Computed values

La substituting for Ac in AcHO2 [P21] (1 in 8) was studied in HSE06, where its calculated widest gap near the Fermi level equals 5.110 eV and its calculated gap between filled and empty levels equals 5.110 eV.
Within MACE-MPA-0 (machine-learned potential), intermetallic Fe2PdNi6 [C2/m] is found to have a bulk modulus of 197 GPa.
intermetallic Mn3FeZn2Al2 [Fmmm] was studied in PET-OMat-S (machine-learned potential), where its formation energy equals -0.1 eV/atom.
In_Pt in TiPtSe3Te [P3m1] (substituted fraction x = 1/4) was studied in LDA, where its density of states within about 0.4 eV of the Fermi level equals 0.512 states/eV per atom.
Within r²SCAN+SOC, the (110) surface of Pd2InAl [P4/mmm] (4.3 Å film) (remark: doubtful: it includes the strain energy of another functional's geometry) is found to have a surface energy of 1.2 J/m2.
Within HSE06, an isolated sheet of SnSbTe3 [P2_1/m] (layer number N = 1) is found to have a calculated band gap of 0.0 eV.
a (100)-oriented intermetallic V5Al2 surface [C2/m] (9.1 Å thick) was studied in r2SCAN, where its surface energy equals 2.6 J/m2.
Within HSE06, a neutral Mn interstitial in Rb2Mn3Se4 [Ibam] (36-atom cell, from the pure elements) (remark: not the ground state; doubtful: it includes the strain energy of another functional's geometry) is found to have a formation energy of 1.7 eV.
The (010) surface plane of zirconium molybdenum germanide (Zr2Mo3Ge4) [P2_1/c] (10.2 Å thick) was studied in r²SCAN+SOC, where its calculated band gap equals 0.0 eV.
Sn substituting for In (site 6 of 6) in In6GaAs7 [Cm] (1 in 18) was studied in LDA (remark: doubtful: it includes the strain energy of another functional's geometry), where its substitution energy equals 0.6 eV.
Within HSE06, As_S (site 2 of 2) in ordered AgInS1.5Te0.5 [C2] (substituted fraction x = 1/12) is found to have a lattice constant a of 13.10 Å, a lattice constant b of 6.015 Å, a lattice constant c of 6.170 Å, a mean distance from the doped site to its 4 nearest neighbours of 2.617 Å and a change in volume per atom of 0.599 %.
Ti_V (site 2 of 2) in intermetallic V3Mo5 [P4/mmm] (doped with 16.7% titanium) was studied in PBEsol, where its density of states within about 0.4 eV of the Fermi level equals 0.686 states/eV per atom.
Within HSE06, the (11-20) surface plane of radium rhodium fluoride (RaRhF6) [R-3m] (3.8 Å thick) is found to have a largest spin moment on one atom of 0.680 μB.
Within HSE06, ordered Ta0.5Nb0.5Ru3 [P4/mmm] is found to have a calculated band gap of 0.0 eV.
Ge_As (next to 3 Au and 6 Ca) in calcium gold arsenide (CaAuAs) [P31m] (substituted fraction x = 1/9) was studied in r2SCAN, where its calculated gap between filled and empty levels equals 0.000 eV.
a (11-20)-oriented YTlGeBr6 surface [P312] (14.4 Å thick) was studied in HSE06, where its electron affinity equals 2.8 eV.